- clean TiN(100) surface, surface Ti atom (bonded to 5 N, and to Al of the adsorbate; 0.1 Å below the adsorbate-free surface's top heavy atom) beside the adsorbed product of the step AlMe3 → AlMe2* + Me*, adsorbed at an areal density of 0.86/nm²: RPBE ΔSCF on r2SCAN+rVV10 geometries (remark: its lab check passed, but had no case like this; the program warned about the relaxation's electronic state; the product may have lower forms) core-level Ti 2p3/2 binding-energy shift (relative to the substrate's own line) -0.11 eV
- bare (001) surface of C54-TiSi$_{2}$, surface Ti atom (bonded to 7 Si, and to N of the adsorbate; 0.1 Å below the adsorbate-free surface's top heavy atom) beside intact adsorbed NH, adsorbed at an areal density of 0.64/nm²: r2SCAN ΔSCF on r2SCAN+rVV10 geometries (remark: its lab check passed, but had no case like this; the thin slab distorts; the surface is metastable, as it has a lower form) core-level Ti 2p3/2 binding-energy shift (relative to the substrate's own line) 0.39 eV, initial-state part of the Ti 2p3/2 shift (relative to the substrate's own line) 0.71 eV, final-state (screening) part of the Ti 2p3/2 shift (relative to the substrate's own line) -0.32 eV
- bare (101) surface of anatase TiO$_{2}$, surface Ti atom (bonded to 5 O, and to Cl of the adsorbate; 0.8 Å below the adsorbate-free surface's top heavy atom; one of 2 alike) beside reacted SiCl4 (split into Cl3Si (on O and Ti) and Cl (on Ti)), adsorbed at an areal density of 0.86/nm²: PBEsol ΔSCF on r2SCAN+rVV10 geometries (remark: its lab check passed, but had no case like this; other products may be lower; less sure for a transition metal in a compound) core-level Ti 2p3/2 binding-energy shift (relative to the substrate's own line) -0.17 eV